Task: estimate the DFT (r2SCAN) result for the lanthanum nickel gallium silicide La2Ni4GaSi3 (P-4m2, no. 115).
Answer: ΔE_f -0.7 eV per atom

Q: What does DFT (r2SCAN) give for Mg2CoGa3 intermetallic (P63/mmc, no. 194)?
A: The volume per atom is 16 Å3/atom.

Q: What does DFT (r2SCAN) give for AgAu6 intermetallic (R-3, no. 148)?
A: The principal component of the electric field gradient at the silver site is 2.52 ×10²¹ V/m² and the asymmetry parameter of the electric field gradient at Ag is 0.00.

Task: estimate the hybrid DFT (HSE06) result for K2Li4SbP (Pmm2).
Answer: calculated band gap 1.3 eV

Task: estimate the DFT (r2SCAN) result for MgPd4Pt4 intermetallic (I4/mmm, no. 139).
Answer: optical dielectric constant (real part, 633 nm) -19 and imaginary part of the dielectric function at 633 nm 18

Q: What does DFT (r2SCAN) give for CsRb3Cd2Pb2 intermetallic (Pm, no. 6)?
A: The volume per atom is 44 Å3/atom.

Q: What does r2SCAN+rVV10 give for Ca3GdSb3 (Cc)?
A: The Gd–Sb nearest-neighbor distance is 3.09 Å and the Ca–Sb nearest-neighbor distance is 3.13 Å.

Task: estimate the DFT (r2SCAN) result for CrRh5Cu2 intermetallic (I4/mmm, no. 139).
Answer: ratio of absorption cross-section to particle volume for a small sphere suspended in water at wavelengths of 400 to 700 nm 9.1 μm²/μm³ and ratio of absorption cross-section to particle volume for a small sphere suspended in water at wavelengths of 700 to 1350 nm 2.3 μm²/μm³

Q: What does DFT (r2SCAN) give for CaLaAu3 (Cmcm)?
A: The La 5d electron count per atom (filled states) is 2.1, the barycentre of the filled part of the La 5d band referenced to the Fermi energy is -2.79 eV, the La 4f electron count per atom (filled states) is 0.2, the barycentre of the filled part of the La 4f band referenced to the Fermi energy is -2.38 eV, the Au 5d electron count per atom (filled states) is 9.7 and the barycentre of the filled part of the Au 5d band referenced to the Fermi energy is -4.75 eV.

Q: What does r2SCAN+rVV10 give for the lanthanum magnesium oxide La3MgO (Pm-3m, no. 221) (remark: metallic, and in good metals electrons carry most of the heat)?
A: The r²SCAN Wiedemann-Franz electronic thermal conductivity κ_el at 300 K is 28 W/m·K, the K/G is 1.73, the longitudinal speed of sound is 4.32 km/s, the shear-wave speed c_s is 2.47 km/s, the Debye-averaged speed of sound is 2.74 km/s, the θ_D is 274 K and the glass limit of κ_lat is 0.58 W/m·K.

Task: estimate the r2SCAN+rVV10 result for the cesium scandium bromide Cs2ScBr5 (I4mm, no. 107).
Answer: Cs 5p electron count per atom (filled states) 6.0, Cs 5p-band center vs. VBM (occupied states) -6.62 eV, Sc 3d electron count per atom (filled states) 1.6, Br 4p electron count per atom (filled states) 5.5 and Br 4p-band center vs. VBM (occupied states) -1.20 eV

Q: What does r2SCAN+U give for the manganese molybdenum fluoride MnMoF6 (R-3, no. 148)?
A: The Mn 3d electron count per atom (filled states) is 5.1, the Mn 3d-band center vs. VBM (occupied states) is -1.48 eV, the Mo 4d electron count per atom (filled states) is 3.4, the Mo 4d-band center vs. VBM (occupied states) is -3.74 eV, the F 2p electron count per atom (filled states) is 5.6 and the F 2p-band center vs. VBM (occupied states) is -4.35 eV.

Task: estimate the r2SCAN+rVV10 result for the sodium yttrium neptunium telluride Na2YNpTe4 (P2/m, no. 10).
Answer: Y 4d electron count per atom (filled states) 1.8, Np 6d electron count per atom (filled states) 2.0, Np 5f electron count per atom (filled states) 4.2, Np 5f-band center vs. VBM (occupied states) -0.54 eV, Te 5s electron count per atom (filled states) 1.7 and Te 5s-band center vs. VBM (occupied states) -10.65 eV

Q: What does DFT (r2SCAN) give for YPd2 intermetallic (P6/mmm, no. 191)?
A: The mean atoms-in-molecules (AIM) basin volume for Y is 15.3 Å^3 and the mean atoms-in-molecules (AIM) basin volume for Pd is 22.5 Å^3.

Task: estimate the r2SCAN shifted to the HSE06 gap+SOC result for BaTlBi (P3m1).
Answer: refractive index extrapolated to infinite wavelength 5.58, high-frequency relative permittivity 31.1, RI at 589 nm 3.55, optical birefringence (λ → ∞) 2.142, birefringence at a wavelength of 589 nm 0.011 and optical absorption edge at 1 μm⁻¹ (direct transitions only) 0.38 eV

Task: estimate the DFT (r2SCAN) result for TaMn2Co3 intermetallic (Cmmm, no. 65).
Answer: ρλ along the worst axis 31.5 ×10⁻¹⁶ Ω m² and current spin polarization 78 %